Simulation summary

1. tetragonal CaGe2S3 [I4/mmm]: DFT (PBEsol) theoretical band gap 0.4 eV